DFT results

TiGeO4 (Cmmm, no. 65) was studied in GW (G₀W₀@r2SCAN), where its calculated band gap equals 3.19 eV.

Bi2MgMnS4Br2 (C2/m, no. 12) was studied in r²SCAN, where its volume equals 23.9 Å³/atom.

BaPdCl5 (Immm) was studied in HSE06, where its sizes of the largest moments within atomic spheres (Pd) equals 0.30 μB.

Within r2SCAN+rVV10, TlBa2LaSe4 (P2/m, no. 10) is found to have a calculated band gap of 0.85 eV.

ScHf2Ni3 (P4/mmm) was studied in r²SCAN, where its states at the Fermi level per eV per atom of its element (Sc 3d) equals 0.62, its states at the Fermi level per eV per atom of its element (Hf 5d) equals 0.62 and its states at the Fermi level per eV per atom of its element (Ni 3d) equals 0.42.

TlNpVBr6 (P-31c, no. 163) was studied in r2SCAN+U+rVV10, where its energy above hull equals 76 meV/atom, its density equals 5.21 g/cm³ and its formation energy with spin-orbit coupling equals -1.375 eV/atom.

PbMgOsO6 (P312, no. 149) was studied in r²SCAN, where its states at Fermi level with spin-orbit coupling equals 0.09 per eV per atom.

Within r2SCAN+rVV10, Cs3NaPt2(CN)8·3H2O (C2/c, no. 15) is found to have a formation energy of -0.50 eV/atom.

Within r²SCAN, Sr2MgIr3Ga4 (P-4m2, no. 115) is found to have a formation energy of -0.54 eV/atom.

Within r²SCAN, YPt2Al3 (P6/mmm, no. 191) is found to have a shear modulus of 71.2 GPa, a Young's modulus of 183 GPa, a Poisson ratio of 0.29, a density of 8.81 g/cm³, a hydrostatic bulk modulus of 142 GPa and a universal anisotropy index of 0.05. As measured, YPt2Al3 (YPt2Al3 type, Cmmm) has a density of 8.93 g/cm³ (single crystal, X-ray density, single-crystal XRD).

Within r2SCAN+rVV10, C5H5AgClN5O4 (P-1, no. 2) is found to have a mean Bader charge (Ag) of 0.60 e, a mean Bader charge (C) of 0.88 e, a mean Bader charge (O) of -1.05 e, a mean Bader charge (N) of -1.12 e, a mean Bader charge (H) of 0.30 e and a mean Bader charge (Cl) of 3.30 e.

Within r²SCAN, Ca2Cu2HfS5 (C2/m, no. 12) is found to have a gap slope with pressure of -40.9 meV/GPa, a calculated gap slope with log volume of 2.54 eV, a calculated least direct gap slope with log volume of 1.71 eV and a hydrostatic bulk modulus of 62.2 GPa.